DFT results

According to LDA, In substituting for Ga (5-fold site) in LaGa6 [P4/nbm] (1 in 24) (remark: doubtful: it includes the strain energy of another functional's geometry) has a substitution energy E$_{sub}$ of 0.24 eV. According to r2SCAN+SOC, the neutral point defect N$_\text{i}$ in Zn$_{3}$Rh$_{2}$IrZr$_{3}$ [No. 157] (27-atom cell, from the pure elements) (remark: doubtful: it includes the strain energy of another functional's geometry) has a defect formation enthalpy ΔH$_{f}$ of -1.31 eV. At the rVV10 level, Hf$_{4}$SSe$_{4}$Te$_{3}$ [No. 1] (remark: doubtful: it relaxed to a cell whose proportions differ from the given one's by over 8%) shows a N(E) within ~0.4 eV of E$_{F}$ of 0.222 states/eV per atom. At the r2SCAN+rVV10 level, the (10$\bar{1}$0) face of K$_{2}$CsAt$_{3}$ [No. 164] (18.1 Å film) shows a calculated band gap of 2.65 eV. According to WC, the neutral point defect V$_\text{Cd}$ (site 1 of 2) in Cd$_{2}$MgS$_{3}$ [No. 156] (24-atom cell) (remark: doubtful: the moment doesn't fit the electron count, so bands are partly filled on this k-mesh) has a net spin magnetisation per cell of 1.719 μ_B and a largest on-site spin moment of 0.360 μ_B. At the PBEsol level, the point defect P$_\text{Bi}$ (site 1 of 2) in Sc$_{4}$AsSbBi$_{2}$ [No. 10] (1 in 8) shows a substitution energy E$_{sub}$ of -0.85 eV. At the WC level, the (110) face of ordered In$_{0.5}$Al$_{0.5}$P [No. 122] (6.0 Å film) shows a conduction band minimum below the vacuum level of 4.69 eV. According to PET-OMat-S (machine-learned potential), the (110) face of CuAu$_{2}$Sc$_{3}$ [No. 123] (9.4 Å film) has a surface formation energy of 1.09 J/m^2. According to r2SCAN, a neutral Ti-on-Zr antisite in Ti4Zr2C5 [R-3m] (33-atom cell) has an average outward breathing displacement of the defect's nearest neighbours of -0.037 Å and a max. displacement of host atoms of 0.079 Å. According to HSE03, the (001) face of ruthenium dioxide [No. 12] (10.8 Å film) has a calculated band gap of 0.00 eV. Experiment gives bulk RuO2 (rutile, P42/mnm) a band gap of 0 eV (metallic, no gap). At the HSE06+D3(BJ) level, the neutral point defect V$_\text{Se}$ (site 1 of 3) in Pt$_{2}$HfS$_{3}$Se$_{3}$ [No. 156] (36-atom cell, from the pure elements) (remark: doubtful: it includes the strain energy of another functional's geometry) shows a defect formation enthalpy ΔH$_{f}$ of 2.72 eV. According to PBEsol, Cu$_{2}$BeCl$_{4}$ [No. 121] has an ε(0) of 5.7. At the HSE06 level, Be substituting for Al (next to 1 As and 3 P) in In2Al3P2As3 [Cm] (1 in 15) shows a calculated maximum gap around the Fermi energy of 1.895 eV and a calculated energy separation between the highest filled and lowest empty states of 0.000 eV. At the HSEsol level, the point defect Cu$_\text{Pd}$ in Pd$_{2}$Ca$_{5}$Ge [No. 69] (1 in 8) shows a N(E) within ~0.4 eV of E$_{F}$ of 0.444 states/eV per atom. At the PBEsol level, Na3PS4 [Pmn21] (remark: doubtful: two programs disagree under PBEsol) shows a n(193 nm) of 2.045. At the r2SCAN level, the point defect Cr$_\text{Zn}$ in stannite ZnCu$_{2}$SiTe$_{4}$ (1 in 4) shows a calculated maximum gap around the Fermi energy of 0.243 eV and a calculated energy separation between the highest filled and lowest empty states of 0.000 eV. Experiment gives undoped ZnCu2SiTe4 (tetragonal, I-42m) a band gap of 1.47 eV. According to HISS, NiBa$_{2}$P [No. 160] has a N(E) within ~0.4 eV of E$_{F}$ of 0.453 states/eV per atom. At the r2SCAN level, Sn$_{2}$InPt$_{9}$ [No. 123] shows a cell parameter a of 4.023 Å and a unit-cell edge length c of 12.04 Å. According to BLYP, the (110) face of PdNb [No. 123] (5.9 Å film) has a work function φ of 4.00 eV. At the PBEsol level, a neutral Ge-on-Ni antisite in Hf4NiGe [I422] (24-atom cell) shows a N(E) within ~0.4 eV of E$_{F}$ of 0.934 states/eV per atom. At the LDA+U level, Nb$_{2}$NaScO$_{7}$ [No. 5] (remark: doubtful) shows an electron effective mass of 2.06 m_0. At the PET-OMAD-S (machine-learned potential) level, the neutral point defect V$_\text{Ca}$ (site 2 of 2) in PtCaAs [No. 187] (36-atom cell, from the pure elements) shows a defect formation enthalpy ΔH$_{f}$ of 3.90 eV. According to r2SCAN, a (0001) thin film of lanthanum (about 15 Å thick) has a work function φ of 3.26 eV. According to PBEsol, the neutral point defect V$_\text{Pt}$ (site 3 of 4) in GaPt$_{9}$Hf$_{2}$ [No. 123] (24-atom cell) has a N(E) within ~0.4 eV of E$_{F}$ of 0.398 states/eV per atom. At the optB88-vdW level, the (010) face of RuHf$_{2}$Si$_{2}$ [No. 12] (4.0 Å film) shows a N(E) within ~0.2 eV of E$_{F}$ of 0.793 states/eV per atom. According to r2SCAN, the (110) face of Pt$_{4}$Ta [No. 87] (13.3 Å film) has a N(E) within ~0.2 eV of E$_{F}$ of 0.916 states/eV per atom. According to HSE06, the (001) face of PtV$_{2}$ [No. 69] (5.9 Å film) has a N(E) within ~0.2 eV of E$_{F}$ of 0.814 states/eV per atom. According to HSE06, Al$_{2}$CdZnCu$_{4}$Te$_{8}$ [No. 38] (remark: doubtful: it includes the strain energy of another functional's geometry) has a ΔE$_{mix}$ vs. I$\bar{4}$2m Cu$_{2}$ZnAlTe$_{4}$ and I$\bar{4}$2m Cu$_{2}$CdAlTe$_{4}$ of 1.950 meV atom⁻¹. According to MACE-MPA-0 (machine-learned potential), Sr$_{6}$GeO$_{8}$ [No. 225] has a heat of formation of -2.65 eV atom⁻¹. According to r2SCAN+D3(BJ), TiHf$_{2}$Se$_{2}$Te$_{4}$ [No. 12] has a N(E) within ~0.2 eV of E$_{F}$ of 0.217 states/eV per atom. At the r2SCAN+D3(BJ) level, the (010) face of Ba$_{2}$GeO$_{2}$S$_{2}$ [No. 11] (9.2 Å film) shows a conduction band minimum below the vacuum level of 2.43 eV. According to SG4, the point defect Cu$_\text{Nb}$ in A15 Nb$_{3}$Si (1 in 24) (remark: doubtful: it includes the strain energy of another functional's geometry) has a substitution energy E$_{sub}$ of 0.60 eV.